DFT results

Formula & Symmetry & Case & Method & Remark & Result \\
\hline
Cd5SSe4 & Cm & Ag substituting for Cd (site 2 of 5), 1 in 15 & DFT (PBEsol) & doubtful & M$_{tot}$ per cell 0.196 Bohr magnetons; largest atomic spin magnetic moment 0.024 Bohr magnetons \\
RbCsTeBr$_{6}$ & F-43m & neutral Te vacancy ($\mathrm{V_{Te}}$), 36-atom supercell & r2SCAN meta-GGA & - & M$_{tot}$ per cell 2 Bohr magnetons; largest atomic spin magnetic moment 0.577 Bohr magnetons \\
Ta$_{2}$ZrCaO$_{8}$ & C2 & neutral Ta vacancy ($\mathrm{V_{Ta}}$) (site 2 of 2), 24-atom supercell & r2SCAN meta-GGA & doubtful & M$_{tot}$ per cell 4.998 Bohr magnetons; largest atomic spin magnetic moment 0.931 Bohr magnetons \\
NbTaO$_{5}$ & P2/m & substitutional N impurity at the O site ($\mathrm{N_{O}}$) (site 6 of 6), 5% N-doped & DFT-LDA & - & M$_{tot}$ per cell 1 Bohr magnetons \\
ordered Sc$_{0.5}$Al$_{0.5}$N & P4/mmm & neutral Sc vacancy ($\mathrm{V_{Sc}}$), 32-atom supercell & HSE06 hybrid DFT & doubtful & M$_{tot}$ per cell 0.250 Bohr magnetons; largest atomic spin magnetic moment 0.256 Bohr magnetons \\
GeO2 & Cmmm & B substituting for Ge (site 2 of 2), under +0.75% of biaxial strain in the (110) plane, 12.5% B & DFT (PBE) & doubtful: the moment doesn't fit the electron count, so bands are partly filled on this k-mesh & M$_{tot}$ per cell 0.655 Bohr magnetons; largest atomic spin magnetic moment 0.152 Bohr magnetons \\
Sn$_{2}$PbZn$_{3}$P$_{6}$ & P-4m2 & neutral P interstitial ($\mathrm{P_{i}}$), 24-atom supercell & DFT-LDA & doubtful & M$_{tot}$ per cell 0.000 Bohr magnetons; largest atomic spin magnetic moment 0.000 Bohr magnetons \\
M'-type TaYO$_{4}$ & - & substitutional N impurity at the O site ($\mathrm{N_{O}}$) (4-fold site), 12.5% N-doped & mBJ & - & M$_{tot}$ per cell 1 Bohr magnetons; largest atomic spin magnetic moment 0.538 Bohr magnetons \\
NbAlPb$_{2}$O$_{6}$ & Pm & neutral Nb antisite on the Pb site ($\mathrm{Nb_{Pb}}$), 30-atom supercell & LAK & doubtful: the moment doesn't fit the electron count, so bands are partly filled on this k-mesh & M$_{tot}$ per cell 2.167 Bohr magnetons; largest atomic spin magnetic moment 1.639 Bohr magnetons \\
AlInCdO$_{4}$ & R3m & substitutional Ag impurity at the Cd site ($\mathrm{Ag_{Cd}}$), 1 of 4 replaced & LAK & - & M$_{tot}$ per cell 1 Bohr magnetons; largest atomic spin magnetic moment 0.306 Bohr magnetons \\
cubic double perovskite RuYBa$_{2}$O$_{6}$ & - & substitutional Hf impurity at the Y site ($\mathrm{Hf_{Y}}$), 1 of 4 replaced & DFT (PBEsol) & doubtful: the moment doesn't fit the electron count, so bands are partly filled on this k-mesh & M$_{tot}$ per cell 7.598 Bohr magnetons; largest atomic spin magnetic moment 1.581 Bohr magnetons \\
GeSi$_{2}$N$_{4}$ & R3m & substitutional C impurity at the N site ($\mathrm{C_{N}}$) (site 3 of 4), 1 of 16 replaced & MS2 & doubtful & M$_{tot}$ per cell 0.375 Bohr magnetons; largest atomic spin magnetic moment 0.125 Bohr magnetons \\
ordered Ta$_{0.5}$Nb$_{0.5}$P & Imm2 & neutral P vacancy ($\mathrm{V_{P}}$) (next to 4 Nb and 2 Ta), 36-atom supercell & DFT (PBEsol) & doubtful & M$_{tot}$ per cell 0.001 Bohr magnetons; largest atomic spin magnetic moment 0.000 Bohr magnetons \\
MnAs$_{2}$O$_{6}$ & P-31m & neutral Mn interstitial ($\mathrm{Mn_{i}}$), 27-atom supercell & DFT (PBEsol) & - & M$_{tot}$ per cell 19.93 Bohr magnetons; largest atomic spin magnetic moment 4.337 Bohr magnetons \\
ordered In$_{0.2}$Ga$_{0.8}$P & Imm2 & neutral Ga vacancy ($\mathrm{V_{Ga}}$) (site 1 of 2), 30-atom supercell & DFT-LDA & doubtful: the moment doesn't fit the electron count, so bands are partly filled on this k-mesh & M$_{tot}$ per cell 0.742 Bohr magnetons; largest atomic spin magnetic moment 0.215 Bohr magnetons \\
Hf$_{5}$SiN$_{8}$ & F-43m & neutral Hf vacancy ($\mathrm{V_{Hf}}$) (4-fold site), 28-atom supercell & DFT-LDA & - & M$_{tot}$ per cell 2 Bohr magnetons; largest atomic spin magnetic moment 0.173 Bohr magnetons \\